Calculated properties

tetragonal hafnium(IV) silicate (I4_1/amd), pair made of N at the O position and F at the O position (N_O–F_O), charge -1, spin 1/2, about Cs symmetry, nucleus: O with 1 Si at 1.65 Å and 2 Hf at 2.08 to 2.25 Å, 1.65 Å from the atom with the most spin, mean of 2 alike; DD-PBE0 on HSE06 geometries (remark: this charge is never the stable one); ¹⁷O A_iso -33.8 MHz; ¹⁷O anisotropic HFCC A_aniso (A∥ = A_iso + 2A_aniso) -7.07 MHz; Voronoi atomic spin population ρ 0.046 electrons